Calculated properties

Crystal	Symmetry	Case	Functional	Result
NbPd14Ag	P4/mmm, tetragonal	substitutional iron on the palladium site (site 1 of 5), 1 in 28	GGA-PBEsol	density of states within about 0.4 eV of the Fermi level 1.023 states/eV per atom; spin polarisation near the Fermi level -5.33 %; net spin moment of the cell 4.652 μB; largest spin moment on one atom 3.364 μB
Ta5Nb3C8	P4/mmm	neutral Ta vacancy (site 2 of 2), 32-atom cell	HISS	density of states within about 0.4 eV of the Fermi level 0.247 states/eV per atom